PBEsol ΔSCF on r2SCAN geometries predicts that a Ta atom (bonded to 5 N at 2.21 to 2.26 Å and 1 Ta at 2.87 Å; 3.0 Å from the defect's centre; 2.1 Å into the electrode from the electrode's outer plane) at O on N's site (0.9 Å outside the electrode's outer plane) in a stack of a-HfO2 between two TaN(001) contacts (4.8 extra O/nm²) (remark: atoms' shifts narrowly missed their lab check; one small model of the interface; the stack has a lower, rebuilt form) has a Ta 4f XPS binding energy difference (solid vs. Fermi level minus gas-phase TaF5 vs. vacuum level) of -11.67 eV, a ΔBE of Ta 4f (reference: mean line inside the electrode, defect absent) of -0.28 eV, a Ta 4f ΔBE (initial-state part, ref. mean BE inside the electrode without the defect) of -0.33 eV and a Ta 4f final-state shift vs. the mean peak position in the electrode interior in the absence of the defect of 0.05 eV.
LAK ΔSCF on r2SCAN geometries gives a Ta atom (bonded to 5 C at 2.14 to 2.33 Å; 2.2 Å from the defect's centre; in the electrode's outer plane) at an O vacancy (2.1 Å into the monoclinic HfO2(001) from the electrode's outer plane) in a stack of TaC–monoclinic HfO2–TaC junction with all three layers (001)-oriented (remark: atoms' shifts narrowly missed their lab check; one small model of the interface; the stack has a lower, rebuilt form; atoms move off their sites) a Ta 4f XPS binding energy difference (solid vs. Fermi level minus gas-phase TaF5 vs. vacuum level) of -12.05 eV and a ΔBE of Ta 4f (reference: mean line inside the electrode, defect absent) of -0.21 eV.